Calculated properties

At the r2SCAN+rVV10 level, TaNbWC3 in Fmm2, #42 shows a volume of 10.8 Å³ per atom.
At the r2SCAN meta-GGA level, Ru5Al in P-6m2, #187 shows a volume of 13.6 Å³ per atom.
According to vdW-DF3-opt2, Cu2SbAsS8 in C2, #5 has a volume of 24.1 Å³ per atom.
At the SCAN level, Ti4NbVSi4 in P4/m, #83 shows a volume of 14.9 Å³ per atom.
At the rVV10 level, GaO in Imm2, #44 shows a volume of 16.0 Å³ per atom.
At the r2SCAN meta-GGA level, BaSr3O4 in P6_3/mmc, #194 shows a volume of 18.0 Å³ per atom.
At the TM level, VGaF6 in R-3 shows a volume of 11.6 Å³ per atom.
According to r2SCAN meta-GGA, ZnCd3STe3 in R3m, #160 has a volume of 31.0 Å³ per atom.